Computed values

crystal & symmetry & case & functional & remark & result \\
\hline
Ba$_4$Ag$_2$O & P2$_1$/m & - & PBEsol & - & heat of formation -0.8 eV per atom \\
HgZn$_2$SeTe$_2$ & I-4m2 & neutral Te vacancy defect (Vac$_{Te}$), pure-element reservoirs, 30-atom supercell & PBEsol & doubtful & formation energy 1.4 eV \\
tetragonal P$_{2}$Ru$_{2}$Tb(100) surface & I4/mmm, no. 139 & film 6.0 angstroms in thickness & r2SCAN & - & surface formation energy 2.0 J/m2 \\
VWRu(100) surface & P4/nmm & 4.5 Å thick & MGGAC & doubtful & total magnetic moment per atom 0.3 μ_B/atom \\
KHBr2 & I4/mcm & - & LDA & doubtful: it includes the strain energy of another functional's geometry & heat of formation -1.3 eV per atom \\
Ti2SiAsTe2 & - & neutral Te vacancy in a sheet, 24-atom cell & BEEF-vdW & - & DOS within ~0.4 eV of E$_F$ 0.501 states/eV per atom \\
La6RuPt2Pd & R3 & neutral H interstitial, 30-atom cell, from the pure elements & r2SCAN+SOC & doubtful: it includes the strain energy of another functional's geometry & formation energy -0.7 eV \\
AgIn$_5$(010) surface & Cmmm & 19.6 Å thick & HSE06 & doubtful & DOS within ~0.2 eV of E$_F$ 0.334 states/eV per atom \\
SrCaAuN & Cmcm & - & HSE06 & doubtful: it includes the strain energy of another functional's geometry & heat of formation -0.7 eV per atom \\
Y3IrPd2Al3 & P31m & neutral Al-on-Y antisite, 27-atom cell, from the pure elements & rev-vdW-DF2 & doubtful: it includes the strain energy of another functional's geometry & formation energy 1.1 eV \\
palladium monotelluride (PdTe) & - & (11-20) film, approximately 10 Å thick & HSE06 & - & calculated bandgap 0.0 eV \\
Hf$_3$SiC(110) surface & Cmcm & 6.5 Å thick & HSE06 & - & calculated bandgap 0.0 eV \\
Y$_3$Ru$_2$Au(110) surface & P4/mmm & 7.2 Å thick & HSE06 & doubtful: it includes the strain energy of another functional's geometry & surface formation energy 1.6 J/m2 \\
Ti5GeSi2 & Ama2 & neutral Ti-on-Ge antisite, 32-atom cell & optB88-vdW & - & DOS within ~0.4 eV of E$_F$ 0.828 states/eV per atom \\
KAu$_3$Sn$_3$(100) surface & Pmmn & 11.6 Å thick & r2SCAN & - & DOS within ~0.2 eV of E$_F$ 0.352 states/eV per atom \\
Cu$_4$In$_3$AlSe$_8$ & P1 & In-site Ge (Ge$_{In}$) (site 3 of 3), 1/6 substitution & r2SCAN & - & lattice constant a 5.736 Å; cell parameter along the b axis 7.036 Å; cell parameter along the c axis 10.78 Å; average of the 4 shortest interatomic distances from the doping site 2.572 Å; lattice volume change on a per-atom basis -0.304 % \\